DFT results

Within DFT-r2SCAN, Ca4CuIn12 in Im-3m, No. 229 is found to have a reflectance (λ = 450 nm) of 75 %, a reflectance (λ = 550 nm) of 80 %, a reflectance (λ = 633 nm) of 80 % and a reflectance (λ = 650 nm) of 80 %.
Within DFT-r2SCAN, MoO3 in Cmcm, No. 63 is found to have a r²SCAN energy gap without spin-orbit interaction of 1.87 eV. Measurements on MoO3 (Pnma) find an optical gap of 3.05 eV (approximate).
C8H12CdCl2N6O6 in P-1, No. 2 was studied in DFT-HSE06, where its calculated E_g^dir equals 4.05 eV and its calculated energy gap including spin-orbit interaction equals 4.01 eV.
Within r2SCAN+SOC, KSbOSe in Cc, No. 9 is found to have a band gap E_g including spin-orbit coupling (r2SCAN) of 1.84 eV.
YCr6Ge6 in Amm2, No. 38 was studied in DFT-r2SCAN (remark: metallic, and in good metals electrons carry most of the heat), where its K/G equals 1.05, its longitudinal elastic wave velocity (v_l) equals 5.31 km s⁻¹, its transverse wave speed c_T equals 3.44 km s⁻¹, its v_m equals 3.77 km s⁻¹, its Debye temp. equals 447 K and its minimal lattice thermal conductivity (k_min) equals 1.1 W/(m K).
Within DFT-r2SCAN, Sc2IrPd in P4/mmm, No. 123 is found to have a C_abs/V of a small sphere in water (400–700 nm) of 23 μm²/μm³ and a C_abs/V of a small sphere in water (700–1350 nm) of 6.6 μm²/μm³.
EuRh2As2 in I4/mmm, No. 139 was studied in DFT-r2SCAN, where its elastic tensor component C11 equals 170 GPa, its elastic tensor component C12 equals 74.5 GPa, its elastic tensor component C13 equals 62.9 GPa, its elastic tensor component C33 equals 84.4 GPa, its elastic tensor component C44 equals 13.4 GPa and its elastic tensor component C66 equals 83.2 GPa.
Within r2SCAN+U shifted to the HSE06 gap, TlCrF3 in P4/mbm, No. 127 is found to have a refractive index extrapolated to infinite wavelength of 1.86, an ion-clamped dielectric constant of 3.47, a RI at 589 nm of 1.95, a long-wavelength birefringence of 0.069, a 589 nm birefringence of 0.122 and an optical absorption edge at 1 μm⁻¹ (direct transitions only) of 2.66 eV.